crystal & space group & system & method & remark & result \\
\hline
polar orthorhombic ZrO2 & - & interstitial nickel (Ni(i)) & DD-RSH-CAM & a lower state may be missing; less sure for a partly filled d or f shell; this method missed its lab check & transition level above valence band (+2/+1) 4.73 eV; transition level below conduction band (+2/+1) 1.74 eV; transition level above valence band (+1/-1) 5.46 eV; transition level below conduction band (+1/-1) 1.01 eV; transition level above valence band (-1/-2) 5.87 eV; transition level below conduction band (-1/-2) 0.60 eV \\
W-site Ru in free-standing 2H-WSe2 single layer & - & - & r2SCAN+rVV10 & such values missed their lab check & transition level above valence band (0/-1) 1.62 eV; transition level below conduction band (0/-1) 0.08 eV; transition level relative to the vacuum level (0/-1) -3.72 eV \\
3R-MoS2 & - & interstitial tantalum (Ta(i)) & r2SCAN+rVV10 with HSE06 band edges & a lower state may be missing; spin-orbit coupling matters here, and is left out; less sure for a partly filled d or f shell; an unsure finite-size correction; a charge may not be stable & transition level above valence band (+3/+2) 0.41 eV; transition level below conduction band (+3/+2) 1.02 eV \\
bixbyite Y2O3 & - & fluorine atom occupying an oxygen lattice site (F(O)), minimum-energy configuration at every charge state & HSE06 & not checked against measurements & transition level above valence band (+1/-1) 5.10 eV; pressure coefficient of the transition level's height above the valence band (+1/-1) 16 meV/GPa; pressure coefficient of the transition level's depth below the conduction band (+1/-1) 13 meV/GPa \\
a vacancy of S beside a vacancy of S in the same plane in free-standing monolayer 2H-WS2 & - & - & r2SCAN+rVV10 & such values missed their lab check & transition level above valence band (0/-1) 1.66 eV; transition level below conduction band (0/-1) 0.32 eV; transition level relative to the vacuum level (0/-1) -4.29 eV \\
zinc-blende InP & #216 & interstitial tantalum (Ta(i)) & DD-RSH-CAM + a hydrogenic model with r2SCAN's band mass & a lower state may be missing; spin-orbit coupling matters here, and is left out; less sure for a partly filled d or f shell; this method missed its lab check & transition level above valence band (+1/0) 1.45 eV; transition level below conduction band (+1/0) 0.00 eV \\
ZnGaInO4 & #10 & fluorine-fluorine pair (F(i)–F(i)), cation-ordered structure, lowest-energy configuration for each charge state & HSE06 & not checked against measurements & transition level above valence band (0/-2) 1.99 eV; pressure coefficient of the transition level's height above the valence band (0/-2) -14 meV/GPa; pressure coefficient of the transition level's depth below the conduction band (0/-2) 37 meV/GPa \\
Ge substituting for Sn in free-standing monolayer SnO & - & - & r2SCAN+rVV10+SOC & an unsure charge correction; such values missed their lab check & transition level above valence band (-1/-2) 3.72 eV; transition level below conduction band (-1/-2) -0.31 eV; transition level relative to the vacuum level (-1/-2) -2.14 eV; transition level above valence band (+2/0) 0.14 eV; transition level below conduction band (+2/0) 3.27 eV; transition level relative to the vacuum level (+2/0) -5.72 eV \\
Pb2ZrTiO6 & R3m & Ga on Zr's site & r2SCAN with HSE06 band edges & the host's gap is unsure; the carriers probably lie mostly on the host's atoms; this method missed its lab check & transition level above valence band (+1/-1) 0.30 eV; transition level below conduction band (+1/-1) 3.58 eV \\
o-HfO2 & #29 & palladium atom occupying a hafnium lattice site (Pd(Hf)) & r2SCAN with HSE06 band edges & less sure for a partly filled d or f shell; the host's gap may be too narrow & transition level above valence band (+1/0) 0.81 eV; transition level below conduction band (+1/0) 5.27 eV; transition level above valence band (0/-1) 2.10 eV; transition level below conduction band (0/-1) 3.98 eV; transition level above valence band (-1/-2) 2.90 eV; transition level below conduction band (-1/-2) 3.19 eV \\
zinc-blende GaP & - & interstitial arsenic (As(i)) & G₀W₀@r2SCAN + r2SCAN relaxation energies & a lower state may be missing; the guest may have taken a host atom's site; not converged with the cell's size; not checked against measurements & transition level above valence band (+1/0) 1.04 eV \\
ordered Hf0.5Zr0.5O2 & #2 & copper atom occupying a zirconium lattice site (Cu(Zr)), ordered alloy & DD-RSH-CAM & less sure for a partly filled d or f shell; this method missed its lab check & transition level above valence band (+1/-2) 1.90 eV; transition level below conduction band (+1/-2) 4.62 eV; transition level above valence band (-2/-3) 5.79 eV; transition level below conduction band (-2/-3) 0.73 eV \\